First-principles data

| formula | space group | system | theory | remark | result |
|---|---|---|---|---|---|
| Mg1 O16 W4 Zn3 | #3 | Se(O) center (site 8 of 8), 1 out of 32 | r2SCAN+D3(BJ)-ATM | - | calculated widest gap in the density of states around EF 1.899 eV; calculated E_LUMO − E_HOMO 1.899 eV |
| Ge1 Ni2 Si1 Ta2 | #26 | (010)-oriented surface, film thickness 14.1 Å | r2SCAN | - | average nearest-neighbour interatomic distance 2.410 Å; slab thickness between the outermost nuclei 12.98 Å; smallest interatomic separation 2.284 Å |
| Mo1 Nb1 S8 W2 | #1 | Ta(W) center (site 1 of 2), 1 out of 6 | HSE06+D3(BJ) | doubtful: it includes the strain energy of another functional's geometry | substitution energy -0.7 eV |
| Pd6 Sb1 Y1 | #123 | Pb(Sb) center, 1 out of 4 | r2SCAN | - | mean density of states in a window of roughly ±0.4 eV centred on EF 0.390 states/eV per atom |
| Al1 Cu1 Ga1 | #129 | (100)-oriented surface, film thickness 4.1 Å | r2SCAN | doubtful | mean density of states in a window of roughly ±0.2 eV centred on EF 0.356 states/eV per atom |
| Ge2 Ni1 Y1 Zn1 | #119 | Zr(Y) center, 1 out of 5 | BEEF-vdW | - | mean density of states in a window of roughly ±0.4 eV centred on EF 0.261 states/eV per atom |
| BaSr3Pd | Cmc21 | - | PET-MAD-S 1.6 (machine-learned potential) | - | Voigt–Reuss–Hill shear modulus 8.59 GPa; Hill-averaged Young's modulus 21.92 GPa; Poisson's ratio from the Hill-averaged bulk and shear moduli 0.277; vL (polycrystal) 2.804 km s⁻¹; transverse wave speed cT in a polycrystalline solid 1.558 km s⁻¹; Debye temperature from elastic constants 142.6 K |
| VS2 | P63mc | - | SCAN | - | mean density of states in a window of roughly ±0.4 eV centred on EF 0.597 states/eV per atom |
| Al3 Cu1 Ru1 | #107 | (110)-oriented surface, film thickness 6.6 Å | r2SCAN | doubtful | mean density of states in a window of roughly ±0.2 eV centred on EF 0.363 states/eV per atom |
| Cu2 Mg1 Pt1 Sc4 | #166 | (101̄0)-oriented surface, film thickness 5.4 Å | PBEsol | - | specific surface energy 1.4 J m-2 |
| Si3 Zr5 | #69 | Hf(Zr) center (14-fold site), 1 out of 20 | r2SCAN+SOC | - | substitution energy 0.1 eV |
| Zn3InAlSe6 | R3 | neutral Zn vacancy, 33-atom cell, from the pure elements | PBEsol | - | E_f 2.2 eV |
| Au4 Ba2 Ga1 Zn3 | #115 | - | r2SCAN+SOC | - | mean density of states in a window of roughly ±0.4 eV centred on EF 0.442 states/eV per atom |
| Au2 Ga2 Y1 | #129 | (100)-oriented surface, film thickness 6.4 Å | HSE06 | - | mean density of states in a window of roughly ±0.2 eV centred on EF 0.506 states/eV per atom |
| delafossite CuAlO2 | R-3m | W substituting for Cu, 1 in 16 | r2SCAN | - | a 2.846 Å; unit-cell edge length c 17.09 Å; mean dopant-site bond length (CN = 2) 2.053 Å; relative change in volume per atom 0.972 % |
| N5 Sc4 Zr1 | #71 | (010)-oriented surface, film thickness 8.9 Å | HSE12s | - | mean density of states in a window of roughly ±0.2 eV centred on EF 0.132 states/eV per atom |
| Ni4 Pd1 S8 | #216 | (001)-oriented surface, film thickness 4.7 Å | HSE06 | doubtful: it includes the strain energy of another functional's geometry | specific surface energy 0.3 J m-2 |
| Ge3 Sb1 Te4 Y8 | #166 | - | rev-vdW-DF2 | - | mean density of states in a window of roughly ±0.4 eV centred on EF 0.231 states/eV per atom |
| Ga2S2Te | I41md | Bi substituting for Te, 1 in 8 | r2SCAN | - | net spin magnetic moment per cell 1 μ_B; largest on-site spin moment 0.364 μ_B |
| Fe2 Ni6 Pt1 | #12 | - | EAM (force field) | - | cell volume per atom 11 Å³/atom |
| Hg1 Na4 P2 | #166 | (112̄0)-oriented surface, film thickness 9.9 Å | HSE06@PBE | - | calculated Eg^dir 1.525 eV |
| Ca1 S8 Sr1 Y4 | #160 | Sᵢ× center, 28-atom supercell, referenced to the pure elements | PET-OMat-S (machine-learned potential) | - | E_f 0.5 eV |
| Al1 As1 In3 P3 | #25 | P(Al)× center, simulation box of 32 atoms | r2SCAN | - | average outward displacement of the defect's nearest neighbors 0.017 Å; largest atomic shift in the host crystal 0.222 Å |
| N2 O1 Ti6 | #162 | v(N)× center, 27-atom supercell, referenced to the pure elements | LDA | doubtful: it includes the strain energy of another functional's geometry | E_f 5.4 eV |